Calculated properties

crystal  symmetry  case  theory  remark  cell spin magnetic moment [Bohr magnetons]  maximum atom-resolved spin moment [Bohr magnetons]
ScGa3Al3N7  Cm  C substituting for N (site 3 of 7), 1 in 21  r2SCAN+D3(BJ)  -  1  0.449
PtN2  Pa-3  Ni substituting for N, 1 in 16  rMS-RPBEl  -  1  0.538
SrB₂MnO₆  R3̄  neutral boron on the manganese site, 40-atom cell  PBEsol  -  8  2.407
GaAlBN3  P21  neutral Al vacancy, 36-atom cell  MS1  -  3  0.526
NdTlMo₂O₈  P4/nnc  vanadium-on-molybdenum substitution, 1 in 4  r2SCAN  -  5  2.519
GaF₃  Cmcm  neutral fluorine monovacancy (site 2 of 4), 24-atom cell  PBEsol  -  0.958  0.076
LiZn₂AlO₄  I4̄2m  neutral zinc monovacancy, 40-atom cell  vdW-DF  -  2  0.350
hexagonal CdTe  -  tantalum-on-cadmium substitution, 1 in 18  r2SCAN  doubtful: the moment doesn't fit the electron count, so bands are partly filled on this k-mesh  2.75  1.610
Ti₄AlN₃  P6₃/mmc  tantalum-on-aluminum substitution, 25% Ta  HSE06  doubtful: the k-mesh, or the interpolation on it, may be too coarse  0.375  0.152
HfGe₂Si₃N₈  R3̄m  neutral nitrogen interstitial, 28-atom cell  r2SCAN  -  1  0.408
beta1-K₂ThF₆  -  oxygen-on-fluorine substitution (10-fold site), 16.7% O  rSCAN  -  1  0.741
CaGa₄O₇  C2/c  tungsten-on-calcium substitution, 1 in 4  LDA  doubtful: the moment doesn't fit the electron count, so bands are partly filled on this k-mesh  2.936  2.371